First-principles data

Crystal  Space group  System  Method  Energy of the lowest plasmon for the best-conducting or the mean polarisation [eV]
rhombohedral Ca2ZnAl3  R-3m, rhombohedral  wavelength: 633, thickness: 10  PBEsol, for the best-conducting or the mean polarisation  12.56